{"compound": "ordered W0.5Mo0.5Tc", "space_group": "No. 225", "system": "(331) facet", "method": "r2SCAN meta-GGA", "surface formation energy [J/m²]": 3.0}
{"compound": "intermetallic Fe3Sn", "space_group": "No. 221", "system": "(111) facet", "method": "r2SCAN meta-GGA", "surface formation energy [J/m²]": 1.3}
{"compound": "ordered In0.5Al0.5F2", "space_group": "No. 26", "system": "(100) facet", "method": "r2SCAN meta-GGA", "surface formation energy [J/m²]": 0.1}
{"compound": "ZnGaGeN3", "space_group": "No. 4", "system": "(201) facet", "method": "r2SCAN meta-GGA", "surface formation energy [J/m²]": 1.8}
{"compound": "OsO2", "space_group": "P42/mnm", "system": "(211) surface", "method": "r2SCAN meta-GGA", "surface formation energy [J/m²]": 1.9}
{"compound": "ordered Rb2Te1.5S1.5", "space_group": "No. 1", "system": "(1-10) facet", "method": "r2SCAN+rVV10", "surface formation energy [J/m²]": 0.3}
{"compound": "lead titanium oxide (Pb5Ti5O14)", "space_group": "No. 1", "system": "(10-2) facet", "method": "r2SCAN+U", "remark": "may be polar", "surface formation energy [J/m²]": 0.8}
{"compound": "Ba2SbBr", "space_group": "No. 227", "system": "(311) facet", "method": "r2SCAN+rVV10", "remark": "may be polar", "surface formation energy [J/m²]": 0.6}
{"compound": "AgCu2Sc3TeSe5", "space_group": "No. 157", "system": "(11-20) facet", "method": "r2SCAN meta-GGA", "surface formation energy [J/m²]": 0.4}
{"compound": "manganese gallium chromium selenide (Mn2GaCr3Se8)", "space_group": "No. 166", "system": "(01-15) facet", "method": "r2SCAN meta-GGA", "remark": "perhaps lowered by a distortion", "surface formation energy [J/m²]": 0.7}
{"compound": "TlNbI3BrCl2", "space_group": "No. 1", "system": "(011) facet", "method": "r2SCAN+rVV10", "remark": "may be polar", "surface formation energy [J/m²]": 0.2}
{"compound": "yttrium zirconium oxide (Y3ZrO)", "space_group": "No. 221", "system": "(211) facet", "method": "r2SCAN meta-GGA", "surface formation energy [J/m²]": 1.3}
{"compound": "ordered In0.5Ga0.5", "space_group": "No. 123", "system": "(101) facet", "method": "r2SCAN+rVV10", "surface formation energy [J/m²]": 0.6}
{"compound": "cobalt phosphide (Co3P)", "space_group": "No. 129", "system": "(001) facet", "method": "GGA-PBEsol", "surface formation energy [J/m²]": 2.2}
{"compound": "24R-SiC", "space_group": "No. 160", "system": "(01-12) facet", "method": "r2SCAN meta-GGA", "remark": "may be polar", "surface formation energy [J/m²]": 3.8, "lab value": "SiC (hexagonal, P63mc): mean surface energy = 3 J/m²"}
{"compound": "BiFeO3", "space_group": "Cc", "system": "(100) surface", "method": "r2SCAN+U", "surface formation energy [J/m²]": 0.7}
{"compound": "CaTa2SbO3N3", "space_group": "No. 146", "system": "(0001) facet", "method": "r2SCAN meta-GGA", "surface formation energy [J/m²]": 1.1}
{"compound": "alpha-IrSn4", "system": "(11-20) facet", "method": "r2SCAN meta-GGA", "surface formation energy [J/m²]": 0.8}
{"compound": "SrTi2O5", "space_group": "Cmmm", "system": "(130) surface", "method": "r2SCAN meta-GGA", "surface formation energy [J/m²]": 1.0}
{"compound": "HoBO3", "space_group": "No. 167", "system": "(10-17) facet", "method": "r2SCAN meta-GGA", "remark": "perhaps lowered by a distortion", "surface formation energy [J/m²]": 1.1}
{"compound": "Mg2TiB6", "space_group": "Pbam", "system": "(041) surface", "method": "r2SCAN meta-GGA", "surface formation energy [J/m²]": 2.1}
{"compound": "ordered ZnTe0.25Se0.75", "space_group": "No. 215", "system": "(331) facet", "method": "r2SCAN+rVV10", "surface formation energy [J/m²]": 0.6}
{"compound": "MgZnBr4", "space_group": "P2/m", "system": "(11-1) surface", "method": "r2SCAN meta-GGA", "surface formation energy [J/m²]": 0.1}
{"compound": "6H-GaAs", "space_group": "P63mc", "system": "(11-20) surface", "method": "r2SCAN+rVV10", "surface formation energy [J/m²]": 0.8, "lab value": "GaAs (F-43m): surface energy = 0.87 J/m² ((110) face, fracture energy, fracture experiments)"}
{"compound": "TlCu3In6GeSe13", "space_group": "No. 146", "system": "(11-20) facet", "method": "r2SCAN+rVV10", "remark": "may be polar", "surface formation energy [J/m²]": 0.5}
{"compound": "wurtzite AlAs", "system": "(21-30) facet", "method": "r2SCAN meta-GGA", "surface formation energy [J/m²]": 0.8}
{"compound": "intermetallic LuBi", "space_group": "No. 187", "system": "(21-31) facet", "method": "r2SCAN meta-GGA", "remark": "perhaps lowered by a distortion", "surface formation energy [J/m²]": 0.7}
{"compound": "BaSnP2S6", "space_group": "No. 4", "system": "(10-1) facet", "method": "r2SCAN meta-GGA", "surface formation energy [J/m²]": 0.2}
{"compound": "AgSn3", "space_group": "Pmmm", "system": "(001) surface", "method": "r2SCAN meta-GGA", "surface formation energy [J/m²]": 0.3}
{"compound": "FeCrO2(OH)2", "space_group": "R3m", "system": "(11-20) surface", "method": "r2SCAN+rVV10", "surface formation energy [J/m²]": 1.5}
{"compound": "strontium iridium oxide (SrIr2O6)", "space_group": "No. 162", "system": "(10-13) facet", "method": "r2SCAN meta-GGA", "surface formation energy [J/m²]": 1.0}
{"compound": "TlNbI3Br2Cl", "space_group": "P1", "system": "(100) surface", "method": "r2SCAN+rVV10", "remark": "perhaps lowered by a distortion", "surface formation energy [J/m²]": 0.1}